{"compound": "cubic ScPtPdIn", "space_group": "F-43m", "system": "cadmium-on-indium substitution, 1 out of 8", "method": "HSE06", "electronic density of states near the Fermi level (within about 0.4 eV) [states/eV per atom]": 0.386}
{"compound": "orthorhombic Cu2GeS3", "space_group": "Imm2", "system": "magnesium-on-copper substitution, 1 out of 10", "method": "PBEsol", "electronic density of states near the Fermi level (within about 0.4 eV) [states/eV per atom]": 0.139}
{"compound": "tetragonal FeIn2Se4", "space_group": "I-4", "method": "PBEsol", "electronic density of states near the Fermi level (within about 0.4 eV) [states/eV per atom]": 0.406, "spin polarization near EF [%]": -90.18, "maximum spin magnetic moment on a single atom [μ_B]": 3.180}
{"compound": "Ti3CuAl2", "space_group": "P2/m", "system": "Ni substituting for Cu, 1 in 4", "method": "vdW-DF3-opt2", "electronic density of states near the Fermi level (within about 0.4 eV) [states/eV per atom]": 0.992}
{"compound": "orthorhombic Sc6FeZn5", "space_group": "Immm", "method": "r2SCAN", "electronic density of states near the Fermi level (within about 0.4 eV) [states/eV per atom]": 0.617}
{"compound": "PdAu", "space_group": "C2/m", "method": "r2SCAN", "electronic density of states near the Fermi level (within about 0.4 eV) [states/eV per atom]": 0.849}
{"compound": "triclinic Ge15C", "space_group": "P1", "system": "neutral germanium vacancy (site 11 of 15), cell size N_atoms = 32", "method": "r2SCAN", "electronic density of states near the Fermi level (within about 0.4 eV) [states/eV per atom]": 0.167}
{"compound": "A15 V3Co", "system": "palladium-on-cobalt substitution, 1 out of 8", "method": "optB88-vdW", "remark": "doubtful: the average over energy may be far from the value at the Fermi level itself, and can even change the other way", "electronic density of states near the Fermi level (within about 0.4 eV) [states/eV per atom]": 1.149}